Q: What does GGA-PBEsol give for CdCl6Na2Pb (R3) (ε_[1-100] = +1%, uniaxial)?
A: The static dielectric constant ε_0 is 10.4.

Q: What does r2SCAN meta-GGA give for Cs4Rb2OTe2 (C2/m)?
A: The static dielectric constant ε_0 is 10.3.

Task: estimate the r2SCAN meta-GGA result for LaNa2S3ScSe (Pm) (+1% equibiaxial strain in (010)).
Answer: static dielectric constant ε_0 18.0

Task: estimate the r2SCAN meta-GGA result for CsKH2S2 (Pm) (+2% biaxial strain in the (100) plane, other dimensions held).
Answer: static dielectric constant ε_0 10.7

Task: estimate the GGA-PBEsol result for β-Al2TiO5 (Cmcm).
Answer: static dielectric constant ε_0 14.4

Q: What does r2SCAN meta-GGA give for Ag2Cl2CsI (P21/m)?
A: The static dielectric constant ε_0 is 6.9.

Task: estimate the GGA-PBEsol result for Cs3KO6Pb4 (R3).
Answer: static dielectric constant ε_0 10.7

Task: estimate the GGA-PBEsol result for AsB3PSb (Cm) (remark: doubtful).
Answer: static dielectric constant ε_0 10.9

Q: What does GGA-PBEsol give for Bi2O8SbV (I-4) (at 5 gigapascals)?
A: The static dielectric constant ε_0 is 36.7.

Task: estimate the r2SCAN meta-GGA result for ordered CaSe0.8Te0.2 (I4/m) (-2% equibiaxial strain in (001)).
Answer: static dielectric constant ε_0 11.3

Task: estimate the GGA-PBEsol result for Cd2GaKSe4 (I-4) (remark: doubtful).
Answer: static dielectric constant ε_0 10.6

Q: What does r2SCAN meta-GGA give for Ag2HfLiNaS4 (P-42m) (-1% equibiaxial strain in (001))?
A: The static dielectric constant ε_0 is 6.3.